First-principles data

initially clean Al(111) after adsorption of 14.5 N atoms per nm², reaction N(g) → N(surface), 0.83 nm² cell / rev-vdW-DF2//r²SCAN+rVV10 (remark: r2SCAN+rVV10 missed its lab check; a rebuilt layer, which a real surface needn't reach) / cumulative average reaction energy up to this coverage, starting from zero: -7.20 eV
rearranged form of bare monoclinic HfO2(001), after replacing 5.7 O per nm² by S, reaction O(surface) + H2S(g) → S(surface) + H2O(g), 1.05 nm² cell / RPBE//r²SCAN+rVV10 (remark: not checked against measurements; a rebuilt layer, which a real surface needn't reach) / cumulative average reaction energy up to this coverage, starting from zero: 0.11 eV / incremental reaction energy, averaged from 2.8 per nm² up to this coverage: 0.31 eV
(2×1) Si(100) with Cl on every dimer atom, one each, after 0.8 nm⁻² of the Cl is displaced by F, reaction Cl(surface) + HF(g) → F(surface) + HCl(g), 1.18 nm² cell / rev-vdW-DF2//r²SCAN+rVV10 (remark: r2SCAN+rVV10 missed its lab check on metals) / cumulative average reaction energy up to this coverage, starting from zero: -0.13 eV
hydroxylated anatase TiO2(001), with 4.7 terminal OH per nm², after replacing 4.7 OH per nm² by Br, reaction OH(surface) + 1/2 Br2(g) → Br(surface) + 1/2 O2(g) + 1/2 H2(g), 1.28 nm² cell / r²SCAN+rVV10 (remark: not checked against measurements) / cumulative average reaction energy up to this coverage, starting from zero: 1.87 eV
initially clean Cu(111) after adsorption of 13.7 Br atoms per nm², reaction Br(g) → Br(surface), 0.66 nm² cell / rev-vdW-DF2//r²SCAN+rVV10 (remark: r2SCAN+rVV10 missed its lab check; a rebuilt layer, which a real surface needn't reach) / cumulative average reaction energy up to this coverage, starting from zero: -2.39 eV
AlN(10-10), with one NH2 on each top Al and one H on each top N, after replacing 2.2 NH2 per nm² by Cl, reaction NH2(surface) + HCl(g) → Cl(surface) + NH3(g), 0.93 nm² cell / HSE06//r²SCAN+rVV10 (remark: not checked against measurements) / cumulative average reaction energy up to this coverage, starting from zero: -1.04 eV / incremental reaction energy, averaged from 1.1 per nm² up to this coverage: -1.04 eV
rearranged form of amorphous SiO2 with OH, after adsorbing 5.5 HCl per nm², reaction HCl(g) → HCl(surface, split or whole), 1.45 nm² cell / (RPA+rSE)@PBEsol//r²SCAN+rVV10 (remark: not checked against measurements; a rebuilt layer, which a real surface needn't reach; one patch of a glass that a learned potential made) / cumulative average reaction energy up to this coverage, starting from zero: -0.35 eV
initially pristine (101̄0) surface of β-Si₃N₄ in which 1.5 nitrogen atoms per nm² have each been exchanged for 3 Cl, reaction N(surface) + 3 HCl(g) → 3 Cl(surface) + NH3(g), 1.32 nm² cell / RPBE//r²SCAN+rVV10 (remark: not checked against measurements; a rebuilt layer, which a real surface needn't reach) / cumulative average reaction energy up to this coverage, starting from zero: -4.65 eV / incremental reaction energy, averaged from 0.8 per nm² up to this coverage: -2.24 eV
restructured clean β-Ga₂O₃(010) after O-to-F exchange of 2.9 O nm⁻² at 2 F per O removed, reaction O(surface) + F2(g) → 2 F(surface) + 1/2 O2(g), 1.37 nm² cell / RPBE//r²SCAN+rVV10 (remark: not checked against measurements; a rebuilt layer, which a real surface needn't reach) / cumulative average reaction energy up to this coverage, starting from zero: -4.13 eV
F-substituted a-InGaZnO₄ (initially bare, 6.0 O nm⁻² replaced, 2 F for each), reaction O(surface) + 2 HF(g) → 2 F(surface) + H2O(g), 1.16 nm² cell / rev-vdW-DF2//r²SCAN+rVV10 (remark: not checked against measurements; one patch of a glass that a learned potential made) / cumulative average reaction energy up to this coverage, starting from zero: -1.53 eV / incremental reaction energy, averaged from 3.4 per nm² up to this coverage: -1.29 eV